Simulation summary

eta2-CuAl [C2/m] was studied in r2SCAN meta-GGA, where its mean energy of a set of vacancies equals 0.74 eV. Within r2SCAN meta-GGA, Cu$_3$Ni$_4$Hf$_2$ [C2/m] is found to have a mean energy of a set of vacancies of 1.54 eV. Within r2SCAN meta-GGA, Ba3YMg4 [P4/mmm] is found to have a mean energy of a set of vacancies of 0.68 eV. Zr$_3$Sc [P6$_3$/mmc] was studied in r2SCAN meta-GGA, where its mean energy of a set of vacancies equals 2.66 eV. Sc6Ni16Si7 [Fm-3m] was studied in r2SCAN meta-GGA, where its mean energy of a set of vacancies equals 1.73 eV. FeMnZr [Amm2] was studied in r2SCAN meta-GGA, where its mean energy of a set of vacancies equals 2.67 eV. Within r2SCAN meta-GGA, TiW3 [Immm] is found to have a mean energy of a set of vacancies of 3.27 eV. Within r2SCAN meta-GGA, SrPdSn3 [I4mm] is found to have a mean energy of a set of vacancies of 1.00 eV.